Simulation summary

Formula  Space group  Case  Method  Remark  Surface energy [J/m²]
(1 1 0) GeSi$_3$VW surface  P4mm, tetragonal  11.3 Å film  HSE  doubtful: it includes the strain energy of another functional's geometry  2.4
Mg2LaPd  Cmcm  (110) surface, 11.9 Å film  r²SCAN  -  1.1
EuIrSn2  Cmcm  (010) surface, 11.0 Å film  CHGNet 0.3.0 (machine-learned potential)  -  0.3
(1 1 0) FePt$_4$Zn surface  P4/mmm, tetragonal  5.8 Å film  GGA-PBEsol  -  2.3
(1 0 0) Mg$_2$S$_2$SeZn surface  Cmc2$_1$, orthorhombic  6.0 Å film  TM  doubtful: it includes the strain energy of another functional's geometry  0.7
(10$\bar{1}$0) AlAuHfNi surface  P$\bar{3}$m1, trigonal  11.0 Å film  TM  doubtful: it includes the strain energy of another functional's geometry  2.6
(1 1 0) Ag$_2$Au$_3$ surface  P4/m, tetragonal  9.0 Å film  HSE  doubtful: it includes the strain energy of another functional's geometry  1.0
(0 1 0) AsIn$_5$PSb$_3$ surface  Imm2, orthorhombic  8.9 Å film  optPBE-vdW  doubtful: it includes the strain energy of another functional's geometry  0.5